Simulation summary

| compound | symmetry | system | functional | remark | ²⁹Si isotropic hyperfine coupling constant [MHz] | ²⁹Si anisotropic HFCC A_aniso (A∥ = A_iso + 2A_aniso) [MHz] |
|---|---|---|---|---|---|---|
| 4H-SiC | P63mc, hexagonal | complex formed by Ti substituting for Si and P substituting for Si, 4H polytype, charge 0, spin 1/2, on the quasi-cubic site of Si and the quasi-cubic site of Si, about C1 symmetry, nucleus: Si with 4 C at 1.87 to 1.90 Å, 3.03 Å from the atom with the most spin | PBEsol on HSE06 geometries | the isotropic part lacks core polarization | -21.6 | -0.63 |
| diamond cubic Si | Fd-3m | Se on Si's site next to interstitial Ni, charge +1, spin 1/2, about Cs symmetry, nucleus: Si with 4 Si at 2.35 to 2.36 Å, 7.89 Å from the atom with the most spin, mean of 2 alike | DFT-HSE06 | probably depends on the cell's size; the isotropic part lacks core polarization | -11.2 | -0.84 |
| HfSiO4 | I41/amd | Y on Hf's site, charge 0, spin 1/2, about C1 symmetry, nucleus: Si with 4 O at 1.61 to 1.66 Å, 2.91 Å from the atom with the most spin | r2SCAN on HSE06 geometries | the defect's images may have set the spin's place; the isotropic part lacks core polarization | 13.6 | -0.50 |